1. InTaO4 (Pnc2), substitutional mercury on the indium site, on 1 of 4 sublattice sites: r2SCAN+D3(BJ) calculated widest gap near the Fermi level 2.761 eV, calculated gap between filled and empty levels 0.522 eV
2. VS2N3Cl2 (P-1), substitutional phosphorus on the nitrogen site (next to 1 S and 1 V), dopant: P, 16.7%: DD-r2SCANH calculated widest gap near the Fermi level 1.923 eV, calculated gap between filled and empty levels 1.923 eV, net spin moment of the cell 2 μB